DFT results

formula & symmetry & system & method & result & expt. \\
\hline
Pd2 Ti1 Zn1(110) surface & Fm$\bar{3}$m, #225 & - & r2SCAN meta-GGA & workfunction 4.42 eV & - \\
Sc1 Se1 Si1 & P4/nmm, #129 & - & r2SCAN+rVV10 & magnetic moment 0.00 μ_B/atom & - \\
Bi2 Ca1 O6 & I4/m, #87 & - & r2SCAN meta-GGA & G 16 GPa; elastic modulus (E) 46 GPa & - \\
kesterite Li$_{2}$CuPS$_{4}$ & - & - & r2SCAN meta-GGA & bulk modulus 48 GPa & - \\
Hf2 N1 Pb2 & P$\bar{3}$m1, #164 & - & r2SCAN meta-GGA & bulk modulus 54 GPa & - \\
Ag1 Hg1 O4 V1 & C2/c, #15 & gap: HSE06, wavelength: 352, thickness: 500 & r2SCAN with independent particles and HSE06's gap & difference in optical absorption threshold between polarizations 0.33 eV; linear absorption coefficient at a wavelength of 352 nm 8.04 per μm; photovoltaic efficiency limit for an absorber thickness of 500 nm 3.6 %; ε$_{∞}$ (IPA) 4.83; Abbe number 15.3 & - \\
Os5 Si4(10$\bar{1}$4) surface & R$\bar{3}$m, #166 & - & r2SCAN meta-GGA & workfunction 4.81 eV & - \\
As7 Be8 Mn1 Na7 O32 Si1(011) surface & C2, #5 & - & r2SCAN meta-GGA & surface formation energy 0.73 J/m² & - \\
Ga1 In2 N2 Zr4 & P3m1, #156 & - & r2SCAN meta-GGA & density ρ 7.13 g/cm³; ΔE vs. competing phases 71 meV per atom; cohesive energy per atom 5.53 eV/atom; electronic density of states at the Fermi level N(E$_{F}$) 0.35 per eV per atom & - \\
cubic indium(III) nitride & - & - & r2SCAN+rVV10 & heat of formation -0.14 eV/atom & InN (wurtzite, P63mc): formation enthalpy = -17.6 kJ/mol (298 K) \\
P6 Sn2 Sr5 & Pbam, #55 & - & the study of doping limits (r2SCAN, against HSE06's band edges) & p-type doping limit above the VBM 0.25 eV; n-type doping limit below the CBM -0.64 eV & - \\
C3 Sc4 & Cmmm, #65 & - & HSE06 hybrid DFT & theoretical energy band gap 0.00 eV & - \\